Computed values

r2SCAN predicts that Y3NiSn3Ge2 [P-62m] has a spectral width of the hyperbolic regime of 0.00 eV and an avg. Im ε_inter for λ from 800 to 2500 nm of 36.
r2SCAN+rVV10 gives In2Bi [Immm] a nearest-neighbour In–Bi distance of 3.12 Å.
r2SCAN gives In2Nb3Cl9 [C2/m] a V_zz(In) of 4.71 ×10²¹ V/m², an indium electric field gradient (EFG) asymmetry parameter of 0.98, a modulus of the indium nuclear quadrupole coupling e²Qq/h of 87.9 MHz and a highest nuclear quadrupole resonance frequency of indium of 13.4 MHz.
r2SCAN predicts that UCu2Si2 [I4/mmm] has an interband ε_2 at 3 eV of 16 and an interband ε_2 at 5 eV of 9.3.
r2SCAN+U+rVV10 predicts that MnN2F4 [C2/m] has an atomic volume of 14.0 Å³ per atom.
r2SCAN+U shifted to the HSE06 gap predicts that Cs2Li2FeO4 [P-1] has a calculated absorption onset relative to the band gap of 0.01 eV, a direct absorption edge (α = 10 μm⁻¹) of 2.60 eV, an optical absorption coefficient for vertical transitions at a wavelength of 589 nm of 0.00 per μm and a maximum theoretical PV efficiency for a 0.5-micrometer-thick absorber (direct absorption only) of 10.4 %.
r2SCAN predicts that Na2OsO5(O2) [P21] has a m_h* (∥ c) of 7.1 m_e.
r2SCAN gives Mn6NiPt [P4/mmm] a Re(ε) at 633 nm of 7.3 and an absorptive part ε_2 of the complex permittivity for 633 nm light of 21.
r2SCAN gives AgCrSe2 [P63/mmc] a V_zz(Se) of 8.80 ×10²¹ V/m² and a selenium electric field gradient (EFG) asymmetry parameter of 0.00.
r2SCAN predicts that V6Ru5Pt [Cmmm] has a vanadium 3d occupation number per atom of 3.8, a normalized first moment of the occupied V 3d projected density of states about E_F of -2.57 eV, a ruthenium 4d occupation number per atom of 7.3, a normalized first moment of the occupied Ru 4d projected density of states about E_F of -3.49 eV, a platinum 5d occupation number per atom of 8.8 and a normalized first moment of the occupied Pt 5d projected density of states about E_F of -4.82 eV.
r2SCAN+U+rVV10 gives K3Na3VI8 [R-3m] a formation energy of -1.39 eV atom⁻¹.
r2SCAN gives La5As2O10Cl [C2/m] an electron density-of-states effective mass of 1.1 m_e, an effective conduction band density of states (300 K) of 2.7e+19 per cm³, an E_CB2 − E_CB1 of 0.35 eV, a hole effective mass m_p* of 6.1 m_e, a density-of-states mass m_d* for holes of 8.3 m_e and an effective DOS N_v (T = 300 K) of 6e+20 per cm³.
HSE06 predicts that CrIrF6 [R-3] has a calculated E_g^dir of 3.56 eV and a bandgap calculated with spin–orbit coupling (SOC) of 3.25 eV.
r2SCAN+rVV10 shifted to the HSE06 gap gives RbC2N2I3 [Pmmn] a direct absorption edge (α = 1 μm⁻¹) of 4.31 eV, a calculated absorption onset relative to the band gap of 0.32 eV, a direct absorption edge (α = 10 μm⁻¹) of 4.39 eV, an optical absorption coefficient for vertical transitions at a wavelength of 589 nm of 0.00 per μm and a maximum theoretical PV efficiency for a 0.5-micrometer-thick absorber (direct absorption only) of 0.0 %.
r2SCAN gives CaSc3Se4 [Cmmm] an atomic volume of 21.5 Å³ per atom.
r2SCAN predicts that La8PtZn2 [C2/m] has a formation energy of -0.35 eV atom⁻¹.